First-principles data

1. SnPt₅ (P6̄2m): DFT-LDA lowest optical phonon at the zone centre (negative if imaginary) 47.39 cm⁻¹
2. Sn₂Li₂KCsS₄ (Cm): r2SCAN meta-GGA lowest optical phonon at the zone centre (negative if imaginary) 24.23 cm⁻¹
3. Zn₂MgSrGe₂ (P3̄m1), -0.8% isotropic strain within the (0001) plane: PET-MAD-S 1.6 (machine-learned potential) lowest optical phonon at the zone centre (negative if imaginary) 72.78 cm⁻¹
4. GeSiN₂O (Cm): r2SCAN meta-GGA lowest optical phonon at the zone centre (negative if imaginary) 216.2 cm⁻¹, mean lattice thermal conductivity at 300 K 70.74 W/(m K), mean lattice thermal conductivity at 300 K with a single isotope of each element 75.95 W/(m K)